DFT results

When a single N adatom on bare TaC(100) is calculated with r2SCAN+rVV10, the distance to the nearest Ta atom (at the easiest hop's saddle) is 2.00 Å, the height above the clean surface's outermost atom (at the easiest hop's saddle) is 1.22 Å, the Bader charge (at the easiest hop's saddle) is -1.09 e and the magnitude of its Hirshfeld spin moment (at the easiest hop's saddle) is 0.00 μB.